Calculated properties

Ba2SrZn intermetallic (P4mm) / vdW-DF3-opt2 / volume: 43.0 A^3/atom
ScPt2In intermetallic (Cmcm) / mBEEF (remark: doubtful: it includes the strain energy of another functional's geometry) / formation enthalpy: -1.01 eV atom⁻¹
MgLa2SiO6 (R-3) / r2SCAN meta-GGA / computed lowest direct bandgap: 4.638 eV
rubidium potassium zinc phosphide (RbKZn2P2) (P-3m1) / r2SCAN meta-GGA (remark: without LO-TO splitting) / maximum zone-center phonon frequency (no LO-TO splitting): 319 cm-1
Mg3BN3 (P4/mmm), -1% biaxial strain in the (001) plane / HSE06 hybrid DFT / computed energy band gap: 1.36 eV
VAg3SSe3 (R3m) / DFT (PBEsol) / formation enthalpy: -0.32 eV atom⁻¹
LaFeSi3 (Fmm2) / HSE06 hybrid DFT / mean density of states in a window of roughly ±0.4 eV centred on EF: 0.318 states/eV per atom
magnesium copper germanide (Mg3Cu3Ge) (R-3m) / PET-MAD-S 1.6 (machine-learned potential) / volume: 16.3 A^3/atom
Mg2PtAl intermetallic (P6_3/mmc) / DFT (PBEsol) / volume: 17.6 A^3/atom
ordered CdS0.6Se0.4 (I-4m2) / r2SCAN+D3(BJ) (remark: doubtful: it includes the strain energy of another functional's geometry) / formation enthalpy: -0.80 eV atom⁻¹
lead magnesium tin selenide (Pb2MgSnSe4) (P2/m) / r2SCAN meta-GGA / crystallographic density Dx: 6.779 g cm⁻³ / mean nearest-neighbor separation: 2.920 Å / a-axis lattice constant: 7.306 Å / unit-cell parameter b: 4.214 Å / unit cell dimension c: 7.357 Å / β (conventional cell): 109.2 deg
barium calcium selenide (Ba2CaSe3) (P-3m1), on the lattice of Ba2CaTe3 / r2SCAN meta-GGA / mean nearest-neighbor separation: 3.389 Å / ⟨dNN⟩ (Se site, 6-fold coordination): 3.421 Å
SiS2 (Pna2_1) / r2SCAN+D4 / formation enthalpy: -0.79 eV atom⁻¹; vs lab value: SiS2 (Ibam): formation enthalpy = -250.6 kJ/mol (298 K)
zirconium telluride (Zr2Te) (P6_3/mmc) / DFT (PBEsol) / volume: 23.6 A^3/atom
In8P4As3Sb (P3m1) / r2SCAN meta-GGA / a-axis lattice constant: 4.276 Å / unit cell dimension c: 28.19 Å / crystallographic density Dx: 5.167 g cm⁻³ / mean nearest-neighbor separation: 2.599 Å
tin magnesium oxide (Sn3MgO4) (Amm2) / HSE06 hybrid DFT / computed energy band gap: 1.48 eV
Zn3NCl2I (Pm) / DFT (PBEsol) / formation enthalpy: -0.65 eV atom⁻¹
CdKCl2Br (P4/mmm) / r2SCANh / volume: 29.5 A^3/atom
Sn4Se3S (Cm) / rVV10 / maximum zone-centre vibrational frequency of the computational cell: 215.5 cm-1 / alloy formation enthalpy from the P21/m parent compounds SnS and SnSe: 3.307 meV/atom
ordered Mg0.4Cd0.6Se (R-3m), on the lattice of Mg2Cd3S5 / GW (G0W0@r2SCAN) / computed energy band gap: 0.92 eV
Au2ZrAl (P4/mmm) / optB88-vdW (remark: doubtful) / mean density of states in a window of roughly ±0.2 eV centred on EF: 0.643 states/eV per atom / mean carrier speed at the Fermi energy: 5.611 10⁵ m/s
La2LiZnSi2 (P-6m2) / DFT (PBEsol) / ab-plane ρ × λ: 24.30 10⁻¹⁶ Ω m² / Poisson's ratio from the Hill-averaged bulk and shear moduli: 0.235 / longitudinal wave speed cL in a polycrystal: 5.007 km/s / polycrystalline transverse sound velocity: 2.949 km/s / ΘD (elastic): 348.6 K
barium palladium selenide (BaPdSe) (Cmcm) / optB88-vdW / mean density of states in a window of roughly ±0.4 eV centred on EF: 0.066 states/eV per atom
Pd2GeSi (P4mm) / DFT (PBEsol) / directionally averaged resistivity–mean free path product: 14.78 10⁻¹⁶ Ω m² / ab-plane ρ × λ: 16.59 10⁻¹⁶ Ω m² / c-axis resistivity–mean free path product: 12.14 10⁻¹⁶ Ω m² / Poisson's ratio from the Hill-averaged bulk and shear moduli: 0.361
ZnN6 (P21/c), +1.5% biaxial strain in the (100) plane, other dimensions held / r2SCAN+D3(BJ) (remark: doubtful: the differences between the cells may be largely numerical noise or rounding; without LO-TO splitting) / maximum zone-center phonon frequency (no LO-TO splitting): 2277 cm-1
Cu2Si (R-3m) / HSE06 hybrid DFT / volume: 13.3 A^3/atom
FeBe3 intermetallic (P4/mmm), +1.6% uniaxial strain along [110], other dimensions held / r2SCAN+SOC (remark: not the ground state) / mean density of states in a window of roughly ±0.4 eV centred on EF: 0.394 states/eV per atom / maximum local spin moment: 1.636 Bohr magnetons / largest orbital moment magnitude on any atom: 0.027 Bohr magnetons
niobium nickel silicide (NbNi2Si2) (I4/mmm), on the lattice of ZrNi2Si2 / r2SCAN meta-GGA / mean nearest-neighbor separation: 2.381 Å / ⟨dNN⟩ (Nb site, 16-fold coordination): 2.975 Å
cadmium beryllium telluride (Cd4BeTe5) (R3m) / DFT (PBEsol) / volume: 31.7 A^3/atom
copper nitride (Cu3N) (Pm-3m), +3% uniaxial strain along [111] / AM05 / wavenumber of the lowest-lying optical phonon at the Brillouin zone centre (negative if imaginary): 79.26 cm-1
aluminum gallium telluride (AlGaTe3) (Cc) / DFT (PBEsol) / crystallographic density Dx: 5.144 g cm⁻³ / mean nearest-neighbor separation: 2.596 Å / a-axis lattice constant: 7.286 Å / unit-cell parameter b: 12.47 Å / unit cell dimension c: 7.283 Å / β (conventional cell): 110.6 deg
MoIr2Al intermetallic (P4/mmm), on the lattice of MoNi2Al / DFT (PBEsol) (remark: without LO-TO splitting) / maximum zone-center phonon frequency (no LO-TO splitting): 464 cm-1